Calculated properties

crystal & theory & remark & result \\
\hline
glassy Ge$_{36}$Se$_{64}$ & r2SCAN meta-GGA & a learned potential made the glass & DC dielectric constant 9.20 \\
glassy Ag$_{15}$Sn$_{10}$Te$_{75}$ & r²SCAN+rVV10 & a learned potential made the glass & mass per unit volume 6.447 g/cm3; elastic modulus 28.8 GPa; mean coordination number (MCN) 3.34; average nearest-neighbor bond length 2.897 Å; formation energy 0.0182 eV per atom \\
glassy Si$_{0.36}$H$_{0.27}$C$_{0.22}$N$_{0.15}$ (mass density 2.578 g cm⁻³) & r²SCAN+rVV10 & a learned potential made the glass & elastic modulus 200 GPa; average nearest-neighbor bond length 1.838 Å; formation energy -0.268 eV per atom; pressure (p) 1.6 GPa \\
amorphous Mg55Al35Ta10 oxide & r2SCAN meta-GGA & a learned potential made the glass & calculated energy gap including band tails 4.05 eV \\
amorphous Zn66W20Ga14 oxide & r2SCAN meta-GGA & a learned potential made the glass & DC dielectric constant 13.2 \\
glassy Ge$_{34}$Sb$_{19}$Te$_{47}$ & r²SCAN with HSE06's shift & a learned potential made the glass & refractive index at a wavelength of 1550 nm 4.975 \\
glassy As$_{15}$S$_{85}$ & a learned potential & - & density (d) 2.313 g/cm3; number density 36.20 atoms/nm³; average CN 2.15 \\
amorphous Co77B13Fe10 & r2SCAN meta-GGA & a learned potential made the glass & mass per unit volume 8.431 g/cm3; mean coordination number (MCN) 12.5; average nearest-neighbor bond length 2.454 Å; formation energy 0.0484 eV per atom \\